Within r2SCAN+rVV10, CaGa4As4 (P-3m1) is found to have a bulk modulus K of 67 GPa.

Within DFT-r2SCAN, MnAl2VSe5 (No. 8) is found to have a bulk modulus K of 28 GPa.

Within r2SCAN+rVV10, Sb2B9N9 (No. 150) is found to have a bulk modulus K of 99 GPa.

YRh2Pt5Al4 (I4/mmm) was studied in DFT-r2SCAN, where its bulk modulus K equals 196 GPa.

Within r2SCAN+U, Cu5Co13O24 (No. 5) is found to have a bulk modulus K of 212 GPa.

CuAlBPN4 (I-4) was studied in DFT-r2SCAN, where its bulk modulus K equals 268 GPa.

Within DFT-r2SCAN, Cu20Zn3Be7O40 (No. 156) is found to have a bulk modulus K of 188 GPa.

scandium thiophosphate (No. 14) was studied in r2SCAN+rVV10, where its bulk modulus K equals 17 GPa.

Within DFT-r2SCAN, Cu6WO6F6 (No. 148) is found to have a bulk modulus K of 78 GPa.

Li2RuNbO6 (No. 146) was studied in DFT-r2SCAN, where its bulk modulus K equals 136 GPa.

Mn4IrGa (No. 38) was studied in DFT-r2SCAN, where its bulk modulus K equals 117 GPa.

Within r2SCAN+U+rVV10, 2H delafossite copper indium oxide is found to have a bulk modulus K of 143 GPa.

TiFe4Si3 (No. 123) was studied in DFT-r2SCAN, where its bulk modulus K equals 264 GPa.

Sc3Ni4Pd8In (No. 139) was studied in DFT-r2SCAN, where its bulk modulus K equals 160 GPa.

Within r2SCAN+rVV10, PbInTeI (No. 25) is found to have a bulk modulus K of 21 GPa.

Within DFT-r2SCAN, CaCr2S4 (No. 62) is found to have a bulk modulus K of 90 GPa.

Within DFT-PBEsol, Ca2LuBe2Si3 (No. 63) is found to have a bulk modulus K of 68 GPa.

Within r2SCAN+rVV10, cadmium diarsenide (No. 98) is found to have a bulk modulus K of 48 GPa.

Within DFT-r2SCAN, LiMn2Ga (No. 225) is found to have a bulk modulus K of 71 GPa.

spinel Ti2SiN4 was studied in DFT-r2SCAN, where its bulk modulus K equals 275 GPa.

Within r2SCAN+rVV10, Tl4SnS3 (No. 14) is found to have a bulk modulus K of 22 GPa.

Within r2SCAN+rVV10, LiCaB3As (I4/mmm) is found to have a bulk modulus K of 85 GPa.

MnCr6VTe12 (No. 149) was studied in DFT-r2SCAN, where its bulk modulus K equals 45 GPa.

Zr4Ti3TaMn12Ni4 (No. 146) was studied in DFT-r2SCAN, where its bulk modulus K equals 103 GPa.